## Ba₃NiPd₅ in Imm2
DFT (PBEsol) results
crystallographic density Dx: 9.25 g/cm^3
Fermi-level density of states: 0.19 per eV per atom